Simulation summary

Calculations on vacancy-mediated Zr diffusion in Al3 Ni2 (P-3m1) (substituting for Ni, as a complex with a vacant Ni site) with r2SCAN (remark: in the lowest pair an atom of Al has filled the Ni vacancy and left its own site empty) yield a magnetic moment of Zr (in the lowest state) of 0 μB, a relaxation volume (in the lowest state) of 12.6 Å³, a shortest Zr-Ni distance (in the lowest state) of 2.51 Å and a shortest Zr-Al distance (in the lowest state) of 2.74 Å.